Calculated properties

compound, symmetry, system, theory, result
orthorhombic Fe3Y2GeSi, "Pmma, no. 51", -, GGA-PBE, maximum local spin moment 2.170 Bohr magnetons
orthorhombic Bi4Mn2MgCa, "Pmm2, no. 25", -, GGA-PBEsol, maximum local spin moment 3.412 Bohr magnetons
trigonal SnVS4, "P3m1, no. 156", -, LDA, maximum local spin moment 1.263 Bohr magnetons
monoclinic VCr3Na3O8, "C2/m, no. 12", -, PBE+U, maximum local spin moment 2.930 Bohr magnetons
hexagonal MnCaN2, "P6_3/mmc, no. 194", -, GGA-PBE, maximum local spin moment 2.840 Bohr magnetons
rhombohedral Mn2BiSbO6, "R3, no. 146", +0.75% (0001) biaxial strain, GGA-PBEsol, maximum local spin moment 3.648 Bohr magnetons; strain energy 1.052 meV per atom; half-trace of the in-plane stress tensor (compression negative) 2.094 GPa
hexagonal ordered Co2Si0.25Ge0.75, "P-6m2, no. 187", -, optB88-vdW, maximum local spin moment 0.012 Bohr magnetons
monoclinic VTi3O8, "Cm, no. 8", -, HSE, maximum local spin moment 0.764 Bohr magnetons